1. BaSi4O9 [P-6c2]: DD-r²SCANH theoretical widest gap near the Fermi level 8.108 eV, theoretical gap between filled and empty levels 8.108 eV
2. tetragonal SiS2 [I-42d], Mg substituting for Si, 1 in 8: B1WC theoretical widest gap near the Fermi level 3.310 eV, theoretical gap between filled and empty levels 0.000 eV, net spin moment of the cell 2 μB, largest spin moment on one atom 0.226 μB
3. MgZn3S2Se2 [Pm], point defect V_S× (next to 4 Zn), 32 atoms per supercell: HSE theoretical widest gap near the Fermi level 2.898 eV, theoretical gap between filled and empty levels 2.898 eV
4. rhombohedral LaAlO3 [R-3c], Cd substituting for La, 1 in 8: HSE theoretical widest gap near the Fermi level 5.383 eV, theoretical gap between filled and empty levels 0.000 eV; vs lab value: undoped LaAlO3 (perovskite, R-3c): band gap = 5.6 eV
5. CaBi2O6 [P-31m], neutral O vacancy, 27-atom cell: GW (G0W0 from r²SCAN) theoretical widest gap near the Fermi level 2.378 eV, theoretical gap between filled and empty levels 2.378 eV
6. ZnN6 [C2], point defect Tl_Zn, on 1 of 4 sublattice sites: HSE (remark: doubtful: the cell isn't fully relaxed) theoretical widest gap near the Fermi level 2.986 eV, theoretical gap between filled and empty levels 0.863 eV, net spin moment of the cell 1 μB, largest spin moment on one atom 0.207 μB
7. BaTeS3 [Pnma], point defect Pb_Ba, on 1 of 8 sublattice sites: GGA-PBEsol theoretical widest gap near the Fermi level 1.619 eV, theoretical gap between filled and empty levels 1.619 eV
8. Eu2OI2 [Ibam]: HSE theoretical widest gap near the Fermi level 1.397 eV, theoretical gap between filled and empty levels 1.397 eV, largest spin moment on one atom 6.798 μB
9. Zr3PbO8 [I-42m], point defect V_Zr× (4-fold site), 24 atoms per supercell: HSE theoretical widest gap near the Fermi level 2.227 eV, theoretical gap between filled and empty levels 2.227 eV, net spin moment of the cell 4 μB, largest spin moment on one atom 0.846 μB
10. Ga5AlN3P3 [Cm], point defect V_Ga× (next to 3 N and 1 P), 36 atoms per supercell: r²SCAN+D3(BJ)-ATM theoretical widest gap near the Fermi level 0.683 eV, theoretical gap between filled and empty levels 0.000 eV
11. MgCu2SiS3Se [Cm]: BEEF-vdW theoretical widest gap near the Fermi level 1.563 eV, theoretical gap between filled and empty levels 1.563 eV
12. BaTiAs2O8 [P-3]: PBEsol+U theoretical widest gap near the Fermi level 3.169 eV, theoretical gap between filled and empty levels 3.169 eV
13. titanite-type CaAlTaO5, point defect Cd_Al, on 1 of 4 sublattice sites: B3PW91 theoretical widest gap near the Fermi level 3.866 eV, theoretical gap between filled and empty levels 1.004 eV, net spin moment of the cell 1 μB, largest spin moment on one atom 0.297 μB
14. CsMg4Bi3 [P4/mmm]: vdW-DF theoretical widest gap near the Fermi level 0.831 eV, theoretical gap between filled and empty levels 0.831 eV
15. TiVMo2O10 [P4]: HSE (remark: doubtful) theoretical widest gap near the Fermi level 2.647 eV
16. SrB2S4 [R-3], point defect As_S (2-fold site), on 1 of 24 sublattice sites: TASK theoretical widest gap near the Fermi level 1.960 eV, theoretical gap between filled and empty levels 1.150 eV
17. GeSb2Te4 [R3m]: HSE theoretical widest gap near the Fermi level 0.419 eV, theoretical gap between filled and empty levels 0.419 eV
18. In3Ga3AlAs7 [P1], neutral Al-on-Ga antisite (site 2 of 3), 28-atom cell: HISS theoretical widest gap near the Fermi level 1.371 eV, theoretical gap between filled and empty levels 1.371 eV
19. Ca2MoO5 [C2], Cd substituting for Ca, 1 in 8: optB88-vdW theoretical widest gap near the Fermi level 2.761 eV, theoretical gap between filled and empty levels 2.761 eV
20. Al6As5Sb [R3]: DFT-LDA theoretical widest gap near the Fermi level 1.247 eV, theoretical gap between filled and empty levels 1.247 eV
21. Li2TiN2 [P-3m1], point defect V_Ti×, 45 atoms per supercell: HSE theoretical widest gap near the Fermi level 1.046 eV, theoretical gap between filled and empty levels 0.000 eV, net spin moment of the cell 4 μB, largest spin moment on one atom 0.431 μB
22. Y3Sc2Al2N7 [C2/m]: HISS theoretical widest gap near the Fermi level 1.582 eV, theoretical gap between filled and empty levels 1.582 eV
23. LuHCl, F substituting for H in a sheet, 1 in 8: r²SCAN+rVV10 theoretical widest gap near the Fermi level 2.737 eV, theoretical gap between filled and empty levels 0.000 eV
24. K2Li2ZrTe4 [C222], vanadium replacing Zr, on 1 of 4 sublattice sites: HISS (remark: doubtful: the step to a band edge, which was taken from another method's bands, may not hold here) theoretical widest gap near the Fermi level 2.006 eV, theoretical gap between filled and empty levels 2.006 eV